- amorphous SiO₂ surface with an OH density of 4.1 nm⁻², reaction O-H* + MoCp2H2 → O-MoH(C5H5)2* + H2 (MoCp2H2 = bis(cyclopentadienyl)dihydridomolybdenum) at a full inhibitor layer of (dimethylamino)trimethylsilane (bound by SiMe3(NMe2) + H* → SiC3H9* + C2H7N; 2.8 per nm²), 1.45 nm² cell, gas at 10 Pa: transition-state theory on optB88-vdW//r²SCAN+rVV10 (remark: not checked against measurements; from a constrained structure, not a true saddle; one patch of a glass that a learned potential made; the slab has a lower form; with estimated vibrations) log10 k_fwd (k_fwd in s⁻¹, adsorbed reactant) at 250 °C -21.1
- strontium-doped Hf₀.₅Zr₀.₅O₂ in the polar Pca2_1 phase, Sr on 3.12% of cation sites with compensating V_O on 1.56% of O sites, (111) film at -3% biaxial strain, one quasi-random Zr16Hf15SrO63 cell, single domain, axis 1 the long one and 3 along the polarization as counted from fluorite: PBEsol (remark: not checked against measurements) stiffness tensor element c44 84 GPa, stiffness tensor element c55 88 GPa, stiffness tensor element c66 120 GPa
- reaction Mo((CH3)3CNH)(NH)* + H* → Mo(NH)* + (CH3)3CNH2* on Mo/N-terminated β-Mo2N(001): harmonic transition-state theory on r²SCAN+rVV10//rev-vdW-DF2 (remark: the same calculation in rev-vdW-DF2 missed its lab check on barriers; only an estimate, as no saddle converged) log₁₀(k_1/s⁻¹), forward step, per site with θ = 1 for each adsorbed reactant, T = 200 °C -12.2, log₁₀(k_1/s⁻¹), forward step, per site with θ = 1 for each adsorbed reactant, T = 300 °C -7.7, log₁₀(k_1/s⁻¹), forward step, per site with θ = 1 for each adsorbed reactant, T = 400 °C -4.6
- first-order saddle point on the gas-phase ligand-exchange pathway from MoCl₅ + SiH₂Cl₂ to MoHCl₄ + SiHCl₃, doublet path: ωB97X-V length of the breaking Mo–Cl bond 2.52 Å, Mo–Cl Mayer BO (bond being broken) 0.64, length of the breaking Si–H bond 1.62 Å, Si–H Mayer BO (bond being broken) 0.45, Mo-H distance (forming bond) 1.79 Å, MBO(Mo···H) for the bond being formed 0.47
- RhAl (Pm3̄m, no. 221), suspended (111)-oriented film, 1.12 nm in thickness,, 13 atomic layers, both faces Al-terminated, 300 K, current along [1-21]: PBEsol on rescaled r²SCAN geometries (remark: not checked against measurements) Sharvin conductance per width G_Sh/W at a Fermi-level offset of -0.2 eV 8.61 G₀/nm, Sharvin conductance per width G_Sh/W at a Fermi-level offset of -0.1 eV 8.50 G₀/nm, Sharvin conductance per width G_Sh/W at a Fermi-level offset of +0.1 eV 7.76 G₀/nm, Sharvin conductance per width G_Sh/W at a Fermi-level offset of +0.2 eV 5.73 G₀/nm
- amorphous In-Ga-Zn oxide (In:Ga:Zn = 5:1:6), O atom (bonded to 1 In and 3 Zn at 1.96 to 2.17 Å), defect-free, quenched sample 2: HSE06 on r²SCAN geometries (remark: such values missed their lab check; a learned potential made the glass) ¹⁷O quadrupole coupling constant (C_Q) -1.21 MHz
- the reaction Ir(acac)(CO)2* → Ir(CH3C(O)CC(CH3)O)(CO)2* + H* on Ir(111) precovered with 6.2 CH3 per nm², 1.61 nm² cell, acac: acetylacetonate: RPBE//rev-vdW-DF2 (remark: the barrier may be too high, as the path starts above the reactants' lowest state; the reactant is unbound in this method, so this means little) reaction barrier measured from the adsorbed reactant 3.05 eV
- aniline adsorbed on bare TiN(100), coverage 0.86 per nm², intact: r²SCAN+rVV10 deformation energy of the surface 0.08 eV, adsorbate distortion energy 0.04 eV, interaction term of the adsorption energy, with adsorbate and surface in their deformed geometries -1.47 eV, nonlocal dispersion component of E_ads -0.57 eV
- gaseous Sc(OH), name: hydroxoscandium: ωB97M-V//ωB97X-D3(BJ) (remark: spin-contaminated) electronic energy difference (triplet minus singlet) 0.31 eV
- amorphous oxide of In and Zn in the atomic ratio 5:1, O atom (bonded to 4 In; 3.26 Å from the defect) at an O vacancy (charge +2; the missing O was bonded to 4 In; nearest metals In at 2.1 Å, In at 2.2 Å, In at 2.3 Å, In at 2.3 Å and In at 3.4 Å): r2SCAN (remark: not checked against measurements; a learned potential made the glass; includes a lasting rearrangement of the glass; without the cell's charged background, about 0.2 eV higher per unit of positive charge; with the core hole its sign may differ) O 1s binding energy shift in the initial-state approximation, relative to the O mean in the pristine film 0.23 eV, initial-state chemical shift of the O 1s XPS binding energy from the same atom's defect-free value 0.04 eV
- SbCl₂⁻ formation by electron attachment to gas-phase SbCl₂Br with loss of a neutral bromine atom: B2GP-PLYP-D3(BJ)//ωB97X-D3(BJ) (remark: not checked against measurements; a ground state's spin is unsure) thermochemical threshold at 0 K 0.97 eV
- bare tungsten(110), reaction C2F3O* → CF3* + CO* at a full inhibitor layer of CF3COOH (bound by CF3COOH → C2OF3* + O* + ½ H2; 3.4 per nm²), 1.48 nm² cell: transition-state theory on r²SCAN+rVV10 (remark: this method missed its lab check on layers' densities and losses; the products may lie far above their lowest places) log10(k_rev/s⁻¹) at 250 °C 5.9
- amorphous mixed oxide of indium, gallium and zinc in the atomic proportions 2:1:3, O atom (neighbours Ga at 2.01 Å (which has 4 O), Ga at 2.01 Å (4 O), Zn at 2.06 Å (4 O), Zn at 2.14 Å (4 O); 2.21 Å from the defect) at an O vacancy (charge +2; the missing O was bonded to 1 In, 1 Ga and 2 Zn; nearest metals Zn at 2.1 Å, Zn at 2.2 Å, In at 2.4 Å, Ga at 2.5 Å and In at 3.0 Å): LAK on r²SCAN geometries (remark: such values missed their lab check; a learned potential made the glass) ¹⁷O quadrupole coupling constant (C_Q) 2.06 MHz, EFG asymmetry parameter η 0.72
- elementary step AlHI* + * → AlI* + H* on Cu(111): harmonic transition-state theory on rev-vdW-DF2 (remark: this method missed its lab check on barriers) 300 °C reverse rate constant per site at unit coverages, log10(k/s⁻¹) 10.8
- La3Ga (Pm-3m), r2SCAN structure: r²SCAN with spin–orbit coupling + Boltzmann transport with a constant mean free path (remark: the same calculation in r2SCAN missed its lab check; the lattice has imaginary phonons at 295 K in one or more functionals) apparent carrier density 1/(e·abs(⟨R_H⟩)) at 295 K 4.08 ×10²² cm⁻³, 295 K Hall mobility per nm of MFP 1.37 cm²/(V s)
- rutile TiO₂ supercell (8 formula units) with 1 Sc and 1 V substituting for Ti atoms, lowest arrangement found, stress-free, space group P1, the ideal rutile cell's axes a ≤ b: PBEsol (remark: not checked against measurements) a 4.629 Å, unit cell parameter b 4.634 Å, unit-cell dimension c 2.958 Å, V/Z 31.72 Å^3, max. cell-angle deviation from 90° 0.7 deg
- slab model of the monoclinic ZrO₂ (110) surface (P21/c, free-standing, 6 cation layers), bare: HSE06 on r²SCAN+rVV10 geometries (remark: not checked against measurements) E_surf (mean of both faces) 1.36 J/m², ΔE vs. bulk monoclinic (P21/c) 545.5 meV per cation, abs(E_vac(top face) − E_vac(bottom face)) 0.00 eV
- aqueous cleavage of the Ge-Ge bond of Ge(GeH3)(OH)2-GeH3 (a cluster model of germanium) by HF with H3O⁺, 3 further explicit waters, etchant at 1 mol/L, its parts already together, associative path: ωB97M-V/SMD//B3LYP-D4 (remark: this method missed its lab check) electronic energy ΔE of the prereaction complex referenced to the free reactants -61.5 kJ mol⁻¹, E_el(TS1) − E_el(separated reactants) for Ge–F bond formation with 2 H transfers -36.0 kJ mol⁻¹, ΔE_elec of the first intermediate (adduct) vs. separated reactants -71.2 kJ mol⁻¹, electronic energy of the second transition state relative to the separated reactants (Ge-Ge breaks and 2 H transfers) 65.6 kJ/mol, E_el(INT2, bond cleaved, new group on the center) − E_el(separated reactants) 63.7 kJ mol⁻¹, E(TS3) − E(separated reactants) for the step with 2 H transfers 71.2 kJ mol⁻¹
- reaction RuH(CO)₃(g) → RuH(CO)₂(g) + CO(g): CCSD(T)//ωB97X-D3(BJ) (remark: not checked against measurements) bond dissociation energy at 0 K 1.56 eV
- the gas-phase dissociative electron attachment e⁻ + POCl2 → POCl + Cl⁻: CCSD(T)//ωB97X-D3(BJ) (remark: not checked against measurements) thermochemical threshold at 0 K -1.99 eV
- Li₂Ni₁₂P₇ (P6̄, no. 174), r2SCAN structure: HSE06 v_F (Fermi-surface average) 4.17 ×10⁵ m/s
- transition state of the gas-phase reaction MoH2Cp2 + SiCl(OSiH3)3 → MoH2CpCl + Si(OSiH3)3(cyclo[CHCHCHCHCH]), singlet path; second reactant: a molecular model of a chloride; surface modeled: silica: ωB97X-D3(BJ) Si-C distance (forming bond) 1.92 Å, MBO(Si···C) for the bond being formed 0.89
- beta-Si3N4 (P63/m), P on Si's site next to a vacancy of N, charge +2, on the N site with 3 Si at 1.73 to 1.74 Å: r2SCAN (remark: such values missed their lab check; the frozen core may make Si's shifts 10 to 20% too large) initial-state Si 2p core-level binding energy shift relative to the pristine crystal for an atom 2.2 Å from the defect center 1.56 eV, initial-state Si 2p core-level binding energy shift relative to the pristine crystal for an atom 3.1 Å from the defect center 0.98 eV, initial-state ΔE_B(Si 2p), defective minus perfect crystal, for a single atom 3.2 Å from the defect centre (lower signed value of 2 site types there) 0.98 eV, Si 2p BE(defective) − BE(pristine), initial state only, single atom, higher-valued of 2 kinds of site at 3.2 Å from the defect centre 1.37 eV, initial-state Si 2p core-level binding energy shift relative to the pristine crystal for an atom 3.5 Å from the defect center 0.92 eV, initial-state Si 2p core-level binding energy shift relative to the pristine crystal for an atom 3.7 Å from the defect center 0.96 eV
- amorphous In-Ga-Zn oxide (In:Ga:Zn = 2:1:1), Ga atom (bonded to 4 O; 3.00 Å from the defect) at an O vacancy holding one H (charge -1; as H on metal; the missing O was bonded to 3 In and 1 Ga; nearest metals In at 1.8 Å, In at 2.4 Å, Ga at 2.6 Å, In at 3.5 Å and In at 3.6 Å): LAK on r²SCAN geometries (remark: such values missed their lab check; a learned potential made the glass; it may ionize in a larger cell; metals trap two of the electrons, and in HSE06 such forms are almost never as stable as charge +1; includes a lasting rearrangement of the glass) C_Q (e²qQ/h) of ⁷¹Ga 25.2 MHz